With rSCAN, we obtain for monoclinic IrNi$_{3}$Ge$_{2}$Si$_{2}$ (space group Pm) (remark: doubtful: it includes the strain energy of another functional's geometry) a ΔH$_{f}$ of -0.41 eV/atom. With HSE06 hybrid DFT, we obtain for BeCdSiO4 (space group I-4) (on the lattice of BeCdGeO4) (remark: doubtful) a m$_{h}$* (harmonic average over directions) of 1.885 m0. Calculations on monoclinic C$_{6}$N$_{6}$Se$_{3}$ (space group P2$_{1}$) (at 2 GPa) with MS0 yield a m$_{e}$* of 1.85 m0. With r2SCAN meta-GGA, we obtain for B-Ta$_{2}$O$_{5}$ (space group C2/c) (under biaxial strain of +2% in the (100) plane, other dimensions fixed) a m$_{e}$* of 1.33 m0. With AM05, we obtain for Pt2CuAl (space group P2/m) (+1% uniaxial strain along [001]) a DOS within ~0.2 eV of E$_{F}$ of 0.488 states/eV per atom and a mean carrier speed at the Fermi energy of 5.096 10⁵ m/s. With r2SCANh, we obtain for rhombohedral BaBi$_{2}$HfO$_{6}$ (space group R3) a calculated E$_{g}$^dir of 4.070 eV. Calculations on rhombohedral ordered GeS$_{0.25}$Te$_{0.75}$ (space group R3m) with HSE06 hybrid DFT (remark: doubtful) yield a calculated energy band gap of 0.19 eV. With GGA-PBEsol, we obtain for rhombohedral Na$_{4}$ZnP$_{2}$ (space group R$\bar{3}$m) a ΔH$_{f}$ of -0.36 eV/atom. Calculations on rhombohedral FeNi$_{2}$Au (space group R$\bar{3}$m) with PET-OMat-S (machine-learned potential) yield a single-crystal elastic constant C44 of 46.42 GPa, a Poisson's ratio (Hill) of 0.371, a v$_{L}$ (polycrystal) of 4.366 km/s, a transverse acoustic velocity v$_{T}$ in polycrystalline form of 1.980 km/s and a Debye temperature derived from elastic moduli of 281.6 K. With HSE06 hybrid DFT, we obtain for orthorhombic Pd$_{3}$ZnO$_{6}$ (space group Cmmm) (-1% [010] uniaxial strain) a calculated energy band gap of 1.18 eV. Calculations on beta-Li$_{3}$PO$_{4}$ with evGW@r2SCAN yield a calculated energy band gap of 10.19 eV. Experimentally, Li3PO4 (γ, Pnma) has a band gap of 8.0 eV (single crystal). With HISS, we obtain for orthorhombic K$_{2}$CuC$_{2}$O$_{6}$ (space group Fdd2) a calculated energy band gap of 4.97 eV. Calculations on orthorhombic ScOBr (space group Pmmn) with rVV10 (remark: doubtful) yield a m$_{h}$* (harmonic average over directions) of 1.589 m0. With PET-MAD-S 1.6 (machine-learned potential), we obtain for monoclinic Pb$_{5}$Ge$_{4}$Si$_{7}$ (space group Pm) (shear strain of +5.4% between the [010] and [001] directions) a ΔE vs. the undeformed cell of 2.862 meV atom⁻¹ and a shear stress of 0.640 GPa. Calculations on cubic TaIrCo$_{4}$ (space group F$\bar{4}$3m) (+0.75% (001) biaxial strain) with DFT-LDA yield a calculated energy band gap of 0.00 eV. Calculations on Mn3Se4 (space group Fd-3m) with GGA-PBEsol (remark: not the ground state) yield a bulk modulus K of 62 GPa.